First-principles data

Sn2SiGeO8 in Pmmm, -1% biaxial strain in the (001) plane
functional: DFT-PBEsol
V/N: 10 Å3/atom